Simulation summary

orthorhombic ordered Ga0.4Al0.6As0.8Sb0.2 (#44), neutral F in an interstitial position, 30-atom simulation cell, with respect to the elemental phases by HSE06 hybrid DFT (remark: doubtful: it includes the strain energy of another functional's geometry) → energy of formation -2.6 eV
rock-salt manganese mononitride (#225), W substitutional on Mn, 1 of 16 replaced by r2SCAN meta-GGA (remark: not the ground state) → electronic density of states near the Fermi level (within about 0.4 eV) 0.382 states/eV per atom, degree of spin polarisation around EF 47.80 %, net spin magnetization integrated over the cell 56.32 Bohr magnetons, largest local magnetic moment (spin contribution) 3.578 Bohr magnetons
Pd3Ge (Pnma), (010) surface, 3.9 Å film by HSE06 hybrid DFT → calculated E_gap 0.0 eV
orthorhombic BaScCuS3 (#63), P substitutional on S (6-fold site), 1 of 18 replaced by DFT (PBEsol) → substitution energy 2.5 eV
InGaB2N4 (I-42m) by HSE06 hybrid DFT → calculated largest gap near EF 3.314 eV, calculated HOMO-LUMO gap 3.314 eV
orthorhombic Mn4RuCo3 (#47), Ag substitutional on Ru, 1 of 4 replaced by MACE-MPA-0 (machine-learned potential) → substitution energy 1.3 eV
triclinic ordered NbWS2.5Se1.5 (#1), Br substitutional on Se (site 1 of 3), 1 of 6 replaced by r²SCAN-L → electronic density of states near the Fermi level (within about 0.4 eV) 0.416 states/eV per atom
rhombohedral CaBi2SnO6 (#146) by r²SCAN50 → calculated largest gap near EF 7.138 eV, calculated HOMO-LUMO gap 7.138 eV
K2NaRhF6 (Fm-3m), (110) surface, 11.8 Å film by HISS → calculated Eg^dir 5.409 eV
orthorhombic ordered Cs0.5Rb0.5SrCl3 (#65) by r2SCAN meta-GGA (remark: doubtful) → directionally averaged hole effective mass (harmonic mean) 1.667 mₑ
monoclinic RbCuO2 (#15), Cs substitutional on Rb, 1 of 8 replaced by DFT (PBEsol) → substitution energy 0.0 eV
tetragonal Rh3In (100) surface (#139), d_slab = 5.9 Å by rev-vdW-DF2 → electronic density of states near the Fermi level (within about 0.2 eV) 1.333 states/eV per atom